{"formula": "PdSn4", "sg": "Ccce, no. 68", "xc": "optB86b-vdW", "calculated density [g cm⁻³]": 7.98, "formation energy with respect to competing phases [meV/atom]": -10, "DOS(EF) [per eV per atom]": 0.35}